* PtGeTe (space group P2$_1$3, #198), (0 0 1) face, 15.6 Å thick film: LDA (remark: doubtful: it includes the strain energy of another functional's geometry) surface energy 0.97 J/m2
* Cu2SiTe3 (space group Cc), As substituting for Te (site 3 of 3), 1 in 18: HSE06 computed widest gap near the Fermi level 0.867 eV, computed gap between filled and empty levels 0.000 eV
* Y$_8$Ge$_5$Te (space group I-4, #82), $\mathrm{C_{i}}^{0}$, relative to the pure elements, supercell of 28 atoms: PET-OMat-S (machine-learned potential) formation energy 0.88 eV
* Pd$_6$SnTe$_2$ (space group Cm, #8), $\mathrm{Ga_{Sn}}$, substitution level 1/4: rev-vdW-DF2 (remark: doubtful: it includes the strain energy of another functional's geometry) substitution energy -0.35 eV
* ZrSSe (space group Pmn2$_1$, #31), $\mathrm{V_{Se}}^{0}$ (site 2 of 2), calculated in a cell of 24 atoms: DD-RSH-CAM (remark: doubtful: the moment doesn't fit the electron count, so bands are partly filled on this k-mesh) computed widest gap near the Fermi level 0.430 eV, computed gap between filled and empty levels 0.000 eV, net spin moment of the cell 1.5 μB, largest spin moment on one atom 0.232 μB [measured: ZrSSe (P-3m1): band gap 1.46 eV (single crystal, n-type, approximate)]
* ordered InP$_{0.75}$Sb$_{0.25}$ (space group P1, #1), $\mathrm{Al_{In}}$ (site 1 of 8), substitution level 1/16: LDA computed gap between filled and empty levels 0.025 eV
* UHg$_2$ (space group P6/mmm, #191), (10-10) face, 8.8 Å thick film: r²SCAN magnetic moment 1.32 μB/atom
* FeRh$_2$Pt (space group P4/mmm, #123), $\mathrm{V_{Fe}}^{0}$, calculated in a cell of 32 atoms: LDA (VWN) density of states within about 0.4 eV of the Fermi level 1.129 states/eV per atom, spin polarisation near the Fermi level 9.50 %, net spin moment of the cell 26.43 μB, largest spin moment on one atom 3.093 μB